Computed values

wurtz-kesterite Ag2ZnSiS4, vacancy-mediated silver self-diffusion, ion charge: 1, path: the easiest that leads in all three directions by r2SCAN on a learned potential's paths -> 3D migration barrier 0.52 eV
Y4Zr3O12 (P-1), vacancy-mediated oxygen self-diffusion, ion charge: -2, path: the easiest that leads in all three directions by r2SCAN on a learned potential's paths -> 3D migration barrier 1.12 eV
InS (Pnnm), S migration by the vacancy mechanism, charge: -2, path: the easiest that leads in all three directions by r2SCAN on a learned potential's paths -> 3D migration barrier 1.29 eV
ordered Ga0.125Al0.875N (Cm), vacancy-mediated aluminum self-diffusion, ion charge: 3, path: the easiest that leads in all three directions by r2SCAN on a learned potential's paths -> 3D migration barrier 2.48 eV
Zn2(TeO3)Br2 (Pccn), vacancy-mediated zinc self-diffusion, ion charge: 2, path: the easiest that leads in all three directions by r2SCAN+rVV10 on a learned potential's paths -> 3D migration barrier 2.12 eV
ZnIn2SnO6 (R3), vacancy-mediated zinc self-diffusion, ion charge: 2, path: the easiest that leads in all three directions by r2SCAN on a learned potential's paths -> 3D migration barrier 5.79 eV
Ca5Pt2 (C2/c), vacancy-mediated calcium self-diffusion, path: the easiest that leads in all three directions by r2SCAN on a learned potential's paths -> 3D migration barrier 0.60 eV
BaCuScS3 (Cmcm), Cu_i migration, ion charge: 1, path: the easiest that leads in all three directions by r2SCAN on a learned potential's paths -> 3D migration barrier 1.49 eV
ordered Hf0.5Zr0.5O2 (P-1), vacancy-mediated oxygen self-diffusion, ion charge: -2, path: the easiest that leads in all three directions by r2SCAN on a learned potential's paths -> 3D migration barrier 1.06 eV
Ca2MnSbO6 (P2_1/m), vacancy-mediated calcium self-diffusion, ion charge: 2, path: the easiest that leads in all three directions by r2SCAN+U on a learned potential's paths -> 3D migration barrier 3.49 eV
CaYCuTe2S (Cmcm), Cu migration by the interstitial mechanism, charge: 1, path: the easiest that leads in all three directions by r2SCAN on a learned potential's paths -> 3D migration barrier 1.20 eV
orthorhombic lead(II) chloride, vacancy-mediated lead self-diffusion, ion charge: 2, path: the easiest that leads in all three directions by r2SCAN+rVV10 on a learned potential's paths -> 3D migration barrier 1.36 eV
Ni2SbTe2 (P6_3/mmc), vacancy-mediated nickel self-diffusion, path: the easiest that leads in all three directions by r2SCAN+rVV10 on a learned potential's paths -> 3D migration barrier 1.87 eV
Y3GaO6 (Cmc21), Y migration by the vacancy mechanism, charge: 3, path: the easiest that leads in all three directions by r2SCAN on a learned potential's paths -> 3D migration barrier 3.18 eV
Ru2Al3 (I4/mmm), vacancy-mediated aluminum self-diffusion, path: the easiest that leads in all three directions by r2SCAN on a learned potential's paths -> 3D migration barrier 2.28 eV
BaTbAgTe3 (Cmcm), Ag_i migration, ion charge: 1, path: the easiest that leads in all three directions by r2SCAN+rVV10 on a learned potential's paths -> 3D migration barrier 1.25 eV
Sr3SmRhO6 (R-3c), vacancy-mediated oxygen self-diffusion, ion charge: -2, path: the easiest that leads in all three directions by r2SCAN on a learned potential's paths -> 3D migration barrier 1.41 eV
epsilon-nickel nitride, N_i migration, path: the easiest that leads in all three directions by r2SCAN on a learned potential's paths -> 3D migration barrier 1.61 eV
ordered In0.5Al0.5As (R3m), As_i migration, path: the easiest that leads in all three directions by r2SCAN+rVV10 on a learned potential's paths -> 3D migration barrier 1.32 eV
CaTb5Al3 (P63/mcm), Tb migration by the interstitial mechanism, path: the easiest that leads in all three directions by r2SCAN on a learned potential's paths -> 3D migration barrier 0.69 eV
ordered Ga0.75Al0.25N (Cm), vacancy-mediated nitrogen self-diffusion, ion charge: -3, path: the easiest that leads in all three directions by r2SCAN on a learned potential's paths -> 3D migration barrier 3.41 eV
rhombohedral LAO (R-3c), La_i migration, ion charge: 3, path: the easiest that leads in all three directions by r2SCAN on a learned potential's paths -> 3D migration barrier 1.94 eV
SrRhZn3 (P4/nmm), Zn_i migration, path: the easiest that leads in all three directions by r2SCAN on a learned potential's paths -> 3D migration barrier 1.08 eV
hcp cobalt, Co_i migration, path: the easiest that leads in all three directions by r2SCAN on a learned potential's paths -> 3D migration barrier 0.35 eV